DFT results

Formula	Symmetry	Theory	Calculated band gap [eV]
CaCo2O4	Pnma	hybrid DFT (HSE06)	3.55